DFT results

## HfSiS(001) covered by Hf(10-10)
r2SCAN+rVV10 results
ideal work of separation: 2.48 J/m²
shortest film–substrate distance: 2.48 Å
ΔΦ (Hf relative to HfSiS): -0.695 eV

## RbHgF3(100) contacted by TiN(100)
r2SCAN+rVV10 with HSE06 band edges results
remark: this method failed a lab check: a barrier's change between two metals on one substrate
n-type Schottky barrier height: 0.300 eV
p-type Schottky barrier height: 1.92 eV

## Ba8O24Sb4Zr3 (I4/mmm)
an optimally tuned hybrid (PBE-based) results
tuned fraction of short-range exact exchange: 24.6 %
Wannier spread Ω of the orbital used for tuning: 1.49 Å²

## Fm-3m Ag(110) on F-43m BAs(110)
r2SCAN+rVV10 results
shortest film–substrate distance: 2.32 Å
potential step due to the interface dipole: -0.819 eV

## SbZr on amorphous ZrO2
r2SCAN with HSE06 band edges results
remark: a learned potential made the glass; doubtful
p-type Schottky barrier height: 4.05 eV

## C3Hf5V (C2/m)
DFT (r2SCAN) results
bulk modulus: 181 GPa

## Al2N3Ti5 (R-3m)
DFT (r2SCAN) results
shear modulus: 132 GPa
elastic modulus (E): 320 GPa

## R-3m KLaTe2(01-12) on P21 Te2O5(10-1), fit 4
r2SCAN+rVV10 with HSE06 band edges results
barrier height for holes going from KLaTe2 to Te2O5: 1.53 eV
barrier height for electrons going from Te2O5 to KLaTe2: 0.157 eV

## SnO2(100) grown on Si(111), fit 3
r2SCAN+rVV10 with HSE06 band edges results
barrier height for holes going from SnO2 to Si: -2.75 eV
barrier height for electrons going from Si to SnO2: -1.01 eV

## BaCu2O2(100) grown on Ag2SO4(001)
r2SCAN+rVV10 with HSE06 band edges results
barrier height for holes going from BaCu2O2 to Ag2SO4: 0.749 eV
barrier height for electrons going from Ag2SO4 to BaCu2O2: 0.171 eV

## PbSe(110) covered by IrGe(011)
r2SCAN+rVV10 results
remark: this method failed a lab check: work of separation
ideal work of separation: 1.05 J/m²

## P4mm PbTiO3(100) on P-4m2 HgCdTe2(100) [zincblende (110)]
r2SCAN+rVV10 results
ideal work of separation: 0.336 J/m²
shortest film–substrate distance: 2.32 Å
potential step due to the interface dipole: -0.368 eV